{"compound": "Zr3NbIn2C2", "space_group": "P3m1", "method": "r²SCAN", "electronic density of states near the Fermi level (within about 0.2 eV) [states/eV per atom]": 0.342, "Voigt–Reuss–Hill shear modulus [GPa]": 86.28, "modulus of elasticity (Hill average) [GPa]": 212.7, "elastic stiffness constant C11 [GPa]": 244.4, "elastic stiffness constant C12 [GPa]": 62.61, "elastic stiffness constant C13 [GPa]": 86.16}
{"compound": "Y3FeGa5", "space_group": "P-62m", "method": "LDA", "electronic density of states near the Fermi level (within about 0.2 eV) [states/eV per atom]": 0.671, "highest spin magnetic moment among all atomic sites [Bohr magnetons]": 0.000}
{"compound": "LaPdPb", "space_group": "P-6m2", "method": "SCAN+rVV10", "remark": "doubtful", "electronic density of states near the Fermi level (within about 0.2 eV) [states/eV per atom]": 0.333, "average band velocity magnitude at E_F [10⁵ m/s]": 6.094}
{"compound": "YCoGa5", "space_group": "P4/mmm", "system": "(001) biaxial strain, ε = +1.5%", "method": "r²SCAN", "electronic density of states near the Fermi level (within about 0.2 eV) [states/eV per atom]": 0.259, "energy relative to the unstrained structure [meV per atom]": 4.062, "mean in-plane stress (negative in compression) [GPa]": 2.715}
{"compound": "Ti2NbCo3", "space_group": "Amm2", "method": "BEEF-vdW", "electronic density of states near the Fermi level (within about 0.2 eV) [states/eV per atom]": 1.256, "spin polarization around the Fermi energy [%]": -32.49, "highest spin magnetic moment among all atomic sites [Bohr magnetons]": 1.201}
{"compound": "B2 VRu", "space_group": "Pm-3m", "system": "at a pressure of 4 GPa", "method": "GGA-PBEsol", "electronic density of states near the Fermi level (within about 0.2 eV) [states/eV per atom]": 1.567, "average band velocity magnitude at E_F [10⁵ m/s]": 3.171}
{"compound": "Sc4ZrAg", "space_group": "P4/mmm", "method": "r2SCAN+SOC", "electronic density of states near the Fermi level (within about 0.2 eV) [states/eV per atom]": 1.389}
{"compound": "Li3ScBi2", "space_group": "P-3m1", "method": "r²SCAN", "electronic density of states near the Fermi level (within about 0.2 eV) [states/eV per atom]": 0.125}
{"compound": "ZnMoO3", "space_group": "R3c", "method": "GGA-PBEsol", "electronic density of states near the Fermi level (within about 0.2 eV) [states/eV per atom]": 0.537}
{"compound": "Ir3Pd", "space_group": "Pmmn", "method": "MS-PBEl", "electronic density of states near the Fermi level (within about 0.2 eV) [states/eV per atom]": 1.475}
{"compound": "WNb2S6", "space_group": "P-6m2", "system": "at a pressure of 2 GPa", "method": "rev-vdW-DF2", "electronic density of states near the Fermi level (within about 0.2 eV) [states/eV per atom]": 0.569}
{"compound": "MnCrB8", "space_group": "P2/m", "method": "HSEsol", "electronic density of states near the Fermi level (within about 0.2 eV) [states/eV per atom]": 0.054, "spin polarization around the Fermi energy [%]": 1.26, "highest spin magnetic moment among all atomic sites [Bohr magnetons]": 0.863}
{"compound": "CoCuSn", "space_group": "I4mm", "system": "at 8 GPa", "method": "GGA-PBEsol", "electronic density of states near the Fermi level (within about 0.2 eV) [states/eV per atom]": 0.578, "average band velocity magnitude at E_F [10⁵ m/s]": 4.093, "spin polarization around the Fermi energy [%]": -17.96, "highest spin magnetic moment among all atomic sites [Bohr magnetons]": 0.676}
{"compound": "PdNi2AuIn2", "space_group": "Cmmm", "method": "OFR2", "electronic density of states near the Fermi level (within about 0.2 eV) [states/eV per atom]": 0.621}
{"compound": "D022 TaPd3", "space_group": "I4/mmm", "system": "+1% biaxial strain in the (110) plane, other dimensions held", "method": "MS-PBEl", "electronic density of states near the Fermi level (within about 0.2 eV) [states/eV per atom]": 0.348, "average band velocity magnitude at E_F [10⁵ m/s]": 5.369}
{"compound": "Pt4PdNi", "space_group": "Cmmm", "method": "r²SCAN", "electronic density of states near the Fermi level (within about 0.2 eV) [states/eV per atom]": 0.839, "spin polarization around the Fermi energy [%]": -9.37, "highest spin magnetic moment among all atomic sites [Bohr magnetons]": 1.236}